Simulation summary

1. orthorhombic Nb$_{3}$CuN (Cmcm): r2SCAN absolute value of the nuclear quadrupole coupling constant of nitrogen 0.536 MHz, highest pure quadrupole resonance frequency of nitrogen 0.453 MHz
2. orthorhombic Ba$_{2}$AgGe$_{2}$Si (Fmmm): r2SCAN reflection dip wavelength λ$_{dip}$ 420 nm, reflectivity at the dip 38 %
3. GaHCl2 (C2/c): r2SCAN+rVV10 linear pressure coefficient of E$_{g}$ -219 meV/GPa, calculated bandgap volume deformation potential α$_{V}$ 1.95 eV, calculated hydrostatic deformation potential of the lowest direct gap (dE/d ln V) 1.64 eV, bulk modulus −V(∂P/∂V) 8.9 GPa
4. triclinic CoCrF$_{6}$ (P$\bar{1}$): r2SCAN+U valence-band hole effective mass at an angle of 14° to c 4.9 m0, m$_{h}$* at 15° from [1$\bar{1}$0] 10 m0, m$_{h}$* at 8° from [11$\bar{1}$] 31 m0